Simulation summary

Ag2BiGaO4 (P-3m1)
functional: MACE-MPA-0 (machine-learned potential)
bulk modulus: 96 GPa

ScGdF₆ (P3̄m1, No. 164)
functional: SevenNet-l3i5+D3(BJ) (machine-learned potential)
bulk modulus: 94 GPa

Fe2Co2PtAu3 (P4mm), on the lattice of Fe2Co2PtNi3
functional: PBEsol
net moment: 1.10 μB per atom

NbTaO₅ (Pm, No. 6)
functional: PBEsol
remark: doubtful
hole mass (harmonic mean over directions): 2.170 m_e

MoTiS₄ (P6̄m2, No. 187)
functional: rev-vdW-DF2
volume: 18.3 Å³ per atom

NiTi₂HfSi₄ (Pm, No. 6), at p = 5 GPa
functional: PET-OMat-S (machine-learned potential)
volume: 14.6 Å³ per atom

TaMoW₂Se₈ (P3m1, No. 156), at p = 4 GPa
functional: PBE+rVV10L
density of states within about 0.4 eV of the Fermi level: 0.206 states/eV per atom

Pb3Nb2O8 (C2)
functional: r²SCAN
calculated band gap: 3.38 eV
experiment: Pb3Nb2O8 (phase not stated): band gap 2.72 eV

Pd₂PtIrSi₄ (Pm, No. 6)
functional: BLYP
energy of formation: -0.48 eV per atom

GeBi₂Te₄, 2D slab, -1.6% in-plane uniaxial strain perpendicular to the shortest lattice vector
functional: PW91
mean electron mass: 0.12 electron masses

CuLiCl₂ (P4/mmm, No. 123)
functional: optB88-vdW
volume: 17.0 Å³ per atom

BiFeSrPbO₆ (F4̄3m, No. 216), at p = 6 GPa
functional: PBEsol
remark: not the ground state
net moment: 0.29 μB per atom

ordered Sn₀.₅Si₀.₅O₂ (F4̄3m, No. 216)
functional: AM05
energy of formation: -1.83 eV per atom

PtCoIrSi₆ (P3m1, No. 156), at p = 4.5 GPa
functional: PET-MAD-S 1.6 (machine-learned potential)
volume: 14.2 Å³ per atom

ordered InGa₀.₅Al₀.₅Se₃ (R3, No. 146)
functional: PBE+D2
remark: doubtful
density of states within about 0.2 eV of the Fermi level: 0.019 states/eV per atom

ZrSiO₄ (Amm2, No. 38)
functional: PBE
remark: doubtful
hole mass (harmonic mean over directions): 2.287 m_e

Al₅GaN₆ (P3m1, No. 156)
functional: HSE06@PBE
calculated band gap: 4.83 eV

NbTaCN (P3m1, No. 156), -2.4% biaxial strain parallel to (0001)
functional: PBEsol
strain normal to the (0001) plane: 1.347 %

layered NiLiO₂ (R3̄m, No. 166)
functional: PET-OMat-S (machine-learned potential)
volume: 8.7 Å³ per atom

Sn₃TiSe₈ (Cmmm, No. 65), at p = 1 GPa
functional: PBEsol
remark: doubtful: the cells may differ in a second way, such as a distortion that only some of them made, so their differences needn't come from the stated change
density of states within about 0.4 eV of the Fermi level: 0.466 states/eV per atom

ordered Rb₀.₅Li₀.₅TaO₃ (Pmm2, No. 25)
functional: MACE-MPA-0 (machine-learned potential)
lowest optical phonon at the zone centre (negative if imaginary): 71.96 cm⁻¹

ordered HgS₀.₅Se₀.₅ (P3m1, No. 156), uniaxial [0001] strain of +2%, laterally clamped
functional: vdW-DF
calculated band gap: 0.00 eV

Ta₂Ba₂O₇ (Imma, No. 74), (010) in-plane biaxial strain of +2.25%, no out-of-plane cell relaxation
functional: HSE06@PBE
calculated band gap: 4.75 eV

AgKBr₂ (P3̄m1, No. 164), at p = 3 GPa
functional: PBEsol
volume: 25.8 Å³ per atom

AlGa₅P₄As₂ (Cm, No. 8), -3% biaxial strain parallel to (100)
functional: PBEsol+SOC
calculated smallest direct gap: 1.270 eV

WZn₆TeN₈ (Pm, No. 6), +1.2% strain applied along the [001] axis
functional: PBEsol
lattice constant a: 5.327 Å
lattice constant b: 6.498 Å
lattice constant c: 5.717 Å
density: 6.844 g/cm³
mean distance to the nearest neighbour: 1.959 Å
shortest distance from N to its first shell of neighbours: 1.870 Å

PtW₃Si₅ (Imm2, No. 44)
functional: PBE
calculated band gap: 0.00 eV

PbCl2-type CaF₂
functional: PBE0@PBE
calculated band gap: 10.78 eV
experiment: CaF2 (Fm-3m): band gap 11.6 eV (band edge from absorption shoulder above the 11.2 eV exciton peak, VUV optical spectroscopy)

In2PSb (Cm)
functional: LDA
lattice constant a: 6.192 Å
lattice constant b: 5.526 Å
lattice constant c: 6.189 Å
density: 6.880 g/cm³
mean distance to the nearest neighbour: 2.672 Å
β of the conventional cell: 119.4 °

Sn₂CuAg₅ (Pm, No. 6), -1% strain applied along the [010] axis
functional: PBE
calculated band gap: 0.00 eV

δ′-Ti₂N, (001) in-plane biaxial strain of +3%, no out-of-plane cell relaxation
functional: PBE
calculated band gap: 0.00 eV

Ti₂PbSrO₆ (P4/mmm, No. 123), +1% biaxial strain parallel to (001)
functional: MACE-MPA-0+D3(BJ) (machine-learned potential)
energy relative to the unstrained cell: 2.581 meV/atom
mean in-plane stress, positive in tension: 3.322 GPa